Computed values

Calculations on an isolated sheet of InSbSe2Te with optB86b-vdW yield a theoretical band-gap energy of 0.60 eV.